First-principles data

According to harmonic transition-state theory on rev-vdW-DF2, the H-loss step Si3H8* → SiH3SiH2SiH2* + H* on the ScSi(010) slab (Sc/Si-terminated, bulk cell edges c < a < b) (remark: this method missed its lab check on barriers; it probably has a faster way to split) has a log10 of the forward rate constant in s⁻¹ (200 °C) of 12.8, a log10 of the forward rate constant in s⁻¹ (300 °C) of 12.9, a log10 of the forward rate constant in s⁻¹ (400 °C) of 13.0 and a log10 of the reaction probability per collision from the gas (300 °C) of 0.0. According to HSE, a vacant N site near the interface of Si3N4 on both polar faces of Al0.25Ga0.75N (3.7 Å into the amorphous Si3N4 from interface 2, the N face, (000-1), of Al0.25Ga0.75N against Si3N4, at a site bonded to 3 Si, Fermi level at the VBM of Al0.25Ga0.75N, against N2 molecules) (remark: one site in one model; not checked against measurements) has a formation energy (charge +2) of -0.43 eV and a formation energy (charge +1) of -0.02 eV. According to rev-vdW-DF2//r2SCAN+rVV10, HNEtMe adsorbed on Si(100)-(2×1), with one Cl on each dimer atom (coverage 0.85 per nm², intact) (remark: not checked against measurements) has an adsorption energy (negative if bound) of -0.28 eV. At the r2SCAN with semicore states level, an In atom (bonded to 5 O at 2.05 to 2.13 Å) in amorphous ternary oxide containing indium and zinc in a mole ratio of 2 to 1 (defect-free, quenched sample 1) (remark: such values missed their lab check, which had only other elements; a learned potential made the glass) shows a quadrupole coupling C_Q of ¹¹⁵In of 340 MHz. According to r²SCAN, interstitial Rh in a-SiCN:H with 39 at.% H (charge +3, mean over cells' lowest sites) (remark: the glass is a bond-switching model) has a Bader charge of Rh of 0.38 e and a net spin moment of 0 μB. According to rev-vdW-DF2//r2SCAN+rVV10, RuO4 adsorbate on a bare germanium (100) substrate, p(2×2) buckled-dimer surface (coverage 0.78 per nm², intact) (remark: the same calculation in r2SCAN+rVV10 missed its lab check) has an adsorption energy (negative if bound) of -2.63 eV. According to PBEsol ΔSCF on r2SCAN geometries, an O atom (bonded to 2 Zr at 1.99 to 2.16 Å and 1 Ti at 2.03 Å; 2.0 Å into the amorphous ZrO2 from the electrode's outer plane) in a stack of amorphous ZrO2 between TiN(001) electrodes (remark: atoms' shifts narrowly missed their lab check; one small model of the interface; the stack has a lower, rebuilt form; the shift's zero is unsure by a few tenths of an eV) has a core-level O 1s binding-energy shift (relative to the mean line 3 to 5.5 Å from the metal in the amorphous ZrO2) of -0.36 eV, an initial-state part of the O 1s shift (relative to the mean line 3 to 5.5 Å from the metal in the amorphous ZrO2) of -0.13 eV and a final-state (screening) part of the O 1s shift (relative to the mean line 3 to 5.5 Å from the metal in the amorphous ZrO2) of -0.23 eV. At the rev-vdW-DF2 level, the reaction TiI* + H* → Ti* + HI* on Al-terminated γ-TiAl(110) (remark: this method puts whole depositions too far uphill) shows a reaction energy (each species adsorbed separately) of 2.57 eV. According to RPBE ΔSCF on r2SCAN+rVV10 geometries, a surface Ti atom (bonded to 8 Si, and to F of the adsorbate; 0.1 Å above the adsorbate-free surface's top heavy atom; one of 3 alike) beside reacted SF6 (split into F3S (on Si) and 3 × F (on Ti)) on clean C54-TiSi2(001) slab (coverage 0.64 per nm²) (remark: its lab check passed, but had no case like this; the thin slab distorts; the surface is metastable, as it has a lower form; other products may be lower) has a core-level Ti 2p3/2 binding-energy shift (relative to the substrate's own line) of 1.04 eV. At the ωB97X-D3(BJ) level, gaseous SiBr(NMe2)3⁺ (doublet, cation of: bromotris(dimethylamino)silane) shows a Si-Br distance of 2.179 Å, a shortest Si-N distance (center to ligand) of 1.672 Å, a longest Si-N distance (center to ligand) of 1.744 Å, a smallest Br-Si-N angle of 110 degrees, a largest Br-Si-N angle of 116 degrees and a smallest N-Si-N angle of 96 degrees. At the HSE level, missing oxygen atom in amorphous In-Ga-Zn oxide with In, Ga and Zn in the atomic ratio 2:1:3 (mean over 4 sites with 2 In + 2 Zn around the O site) (remark: a learned potential made the glass; not checked against measurements; the RPA puts such levels lower in energy; leaves out sites that trap nothing; some of its traps are shallow in r2SCAN, and may ionise in a larger cell) shows a transition level below conduction band (+2/0) of 0.02 eV, a transition level below conduction band (+2/0, after any downhill hop at each charge) of -0.46 eV and a transition level below conduction band (+2/0, with both charges kept at one site) of 0.14 eV. According to CCSD(T)//ωB97X-D3(BJ), the gas-phase DI channel e⁻ + GaFI → 2e⁻ + GaI⁺ + F (remark: not checked against measurements) has a thermochemical threshold energy at 0 K of 12.36 eV. At the HSE06 on r2SCAN+rVV10 geometries level, perovskite SrHfO3 with 2 Ga for Hf and 1 O vacancy in 8 formula units (lowest arrangement found, stress-free, space group Amm2) (remark: not checked against measurements) shows a calculated band gap of 4.64 eV. According to r2SCAN on HSE06 geometries, a copper-for-zirconium substitution in monoclinic zirconia (charge -2, spin 1/2, about C1 symmetry, nucleus: Zr with 7 O at 1.99 to 2.29 Å, 3.75 Å from the atom with the most spin) has a net spin on the atom (in its Voronoi cell) of 0.007 electrons. According to RPBE//r2SCAN+rVV10, the reaction C2F3O2* → CF3* + CO2 at a full inhibitor layer of CF3COOH (bound by CF3COOH → C2O2F3* + ½ H2; 6.1 per nm²) on clean (111) surface of copper (1.48 nm² cell) (remark: r2SCAN+rVV10 missed its lab check on layers' densities and losses; other bonds change too; the gaseous product is hardly bound there) has a reaction energy (to the adsorbed products) of 2.88 eV. According to RPBE at r2SCAN's lattice, the hydrogen interstitial next to the oxygen interstitial in zinc blende Si0.5Ge0.5 (space group F-43m, No. 216) (an ordered alloy, charge +1, C1 symmetry, local vibrational mode: the 2nd highest of 5 found about its light atoms, a bend or wag of H across its bond to O) (remark: further local modes may be missing) has a harmonic wavenumber (64-site cell, one k-point) of 1057 cm-1. According to r2SCAN+rVV10//rev-vdW-DF2, the surface reaction Ta(NH)F(ads) → Ta(HF)N(ads) on N-terminated ε-TaN(10-11) (remark: the same calculation in rev-vdW-DF2 missed its lab check; no saddle, and the path may rise further; the top lies below the separated reactants or products) has an energy of the proposed path's top above the adsorbed reactant of 2.86 eV. At the r2SCAN+rVV10 level, the reaction [C5HF6O2]* + Hf(NMe2)4 → NMe2* + [C5HF6O2]Hf(NMe2)3 (Hf(NMe2)4 = tetrakis(dimethylamido)hafnium) at a full inhibitor layer of hexafluoroacetylacetone (enol) (bound by Hhfac + NH2* → C5HO2F6* + NH3; 1.7 per nm²), less one molecule per cell, on a-Si3N4 with 4.3 NH2/nm² and 4.3 NH/nm² (1.16 nm² cell) (remark: not checked against measurements; its edge-sharing tetrahedra may be unusually reactive; one patch of a glass that a learned potential made; the slab has a lower form) shows a reaction energy (from the separated reactants to the adsorbed products) of -1.96 eV and a reaction energy (from the separated reactants to the separated products) of -0.93 eV. According to HSE06 on r2SCAN geometries, a Zn atom (bonded to 4 O; to 5 O without the defect; 2.54 Å from the defect) at an O vacancy holding one H (charge +1; as H on metal; the missing O was bonded to 2 In, 1 Ga and 1 Zn; nearest metals In at 2.0 Å, In at 2.2 Å, Zn at 2.5 Å, Ga at 2.8 Å and Zn at 3.6 Å) in amorphous In-Ga-Zn oxide (In:Ga:Zn = 5:1:3) (remark: such values missed their lab check; a learned potential made the glass; the structure isn't a minimum in HSE06) has a quadrupole coupling C_Q of ⁶⁷Zn of -21.1 MHz. According to ωB97M-V//r2SCAN+rVV10, Cl2/β-Ga2O3(010) (clean surface) (coverage 0.73 per nm², reacted: split into Cl (on O) and Cl (on Ga), 1 Cl-Cl bond opened) (remark: not checked against measurements; the surface is metastable, as it has a lower form; other products may be lower) has a reactive adsorption energy from the gas (negative if exothermic) of -1.92 eV. According to r²SCAN, interstitial O in amorphous Ga-Zn oxide (Ga:Zn = 1:5) (at a site where it rests at charge 0 as a peroxide ion, with O bonded to Zn at 1.99 Å, Zn at 2.02 Å, and O bonded to Zn at 2.05 Å, Zn at 2.12 Å, Fermi level at the conduction band minimum, against ½O2) (remark: a learned potential made the glass; not checked against measurements, and a related check on crystals missed; one site in one model) has a formation energy (charge 0) of 0.45 eV and a formation energy (charge -2) of -1.51 eV. At the r2SCAN+rVV10//rev-vdW-DF2 level, the reaction (EtCp)* → cyclo[C(CHCH3)CHCHCHCH]* + H* on Al/Ni-terminated NiAl(110) (remark: not checked against measurements) shows a reaction energy (each species adsorbed separately) of 0.15 eV. According to LAK, an O vacancy in a stack of amorphous Al2O3 between W(110) electrodes with 6.2 more O per nm² (1.4 Å from the electrode's outer plane at interface 2, at a site bonded to 1 Al + 3 W, 8.8×10¹³ per cm²) (remark: one site in one model; unstable Bader basins) has a number of Bader electrons that the electrode gains from the defect of 1.17. According to PBE0-D3(BJ), the gas-phase reaction GaBr3(OH2) → GaBr3 + H2O (remark: this method missed its lab check) has a bond dissociation enthalpy at 298 K of 69.1 kJ/mol and a reaction entropy at 298 K and 1 bar of 126 J/(mol K). At the scalar-relativistic LDA level, an isolated Br⁰–Xe⁰ atom pair (lowest electronic state found, classical scattering by the repulsive part of the potential, by centre-of-mass energy) (remark: not checked against measurements) shows a momentum-transfer cross section (at 100 eV) of 5.52 Å², a momentum-transfer cross section (at 300 eV) of 3.36 Å², a momentum-transfer cross section (at 1000 eV) of 1.82 Å² and a momentum-transfer cross section (at 3000 eV) of 0.949 Å². At the r²SCAN level, Ru at the Cu(111)/TiN(111) coincidence interface with Ti-terminated TiN (one solute atom per 0.66 nm², matched at 4:3 surface cells, rotated by 30°, TiN strained by -2.4% and -2.4%) (remark: not checked against measurements; an idealized interface, with no sites tried inside the TiN; the conductor would break within itself first) shows a free-surface segregation energy from a substitutional site in bulk Cu (negative if bound) (solute on the TiN fracture surface) of -0.76 eV. At the CCSD(T)//ωB97X-D3(BJ) level, the gas-phase dissociative electron attachment e⁻ + B(NH2)3 → B(NH2)2 + NH2⁻ (remark: not checked against measurements) shows a thermochemical threshold energy at 0 K of 4.61 eV. According to PBE0-D3(BJ), gaseous Sn(NH2)4 has a dipole moment of 0.00 D, a HOMO energy of -6.98 eV, a calculated HOMO-LUMO gap of 6.14 eV, a zero-point energy of 267.0 kJ/mol, a standard entropy at 298 K of 386 J/(mol K) and a harmonic wavenumber of the strongest infrared band of 524 cm-1. At the r²SCAN level, an O atom (bonded to 4 In; 2.63 Å from the defect) at an O vacancy (charge +2; the missing O was bonded to 2 In and 2 Ga; nearest metals In at 2.2 Å, Ga at 2.4 Å, In at 2.5 Å, Ga at 2.6 Å and Ga at 3.4 Å) in amorphous ternary oxide containing indium and gallium in a mole ratio of 3 to 1 (remark: not checked against measurements; a learned potential made the glass; includes a lasting rearrangement of the glass; without the cell's charged background, about 0.2 eV higher per unit of positive charge; with the core hole its sign may differ) shows an initial-state O 1s binding-energy shift (relative to its element's mean in the defect-free film) of 0.16 eV and an initial-state O 1s binding-energy shift (relative to the same atom without the defect) of -0.02 eV. According to scalar-relativistic LDA, an isolated Cu⁰–Re⁰ atom pair (lowest electronic state found, relative to the separate atoms) (remark: not checked against measurements) has an interaction energy (0.35 Å apart) of 7655.7 eV, an interaction energy (0.4 Å apart) of 5159.9 eV, an interaction energy (0.45 Å apart) of 3604.8 eV, an interaction energy (0.5 Å apart) of 2586.0 eV, an interaction energy (0.6 Å apart) of 1374.5 eV and an interaction energy (0.7 Å apart) of 741.3 eV. At the optB88-vdW//rev-vdW-DF2 level, F loss from SiHF2* to give SiHF* and F* on the Si-terminated (10-11) facet of hexagonal-phase MoSi2 (remark: not checked against measurements; the surface itself rearranges; a pose with a barely broken bond is lower) shows a reaction energy (each species adsorbed separately) of -0.20 eV. According to r2SCAN+rVV10, the Ag_3 cluster on H-terminated 4H-SiC(0001) (one H per top-layer Si atom) (lowest heaped or upright form) has a shortest Ag-Ag distance within the cluster of 2.61 Å, a shortest distance to a surface H atom of 1.97 Å, a net Bader charge on the cluster of 0.14 e, a net Hirshfeld spin moment on the cluster of 0.5 μB and an adhesion energy against the free cluster frozen in this shape (positive if bound) of 0.92 eV.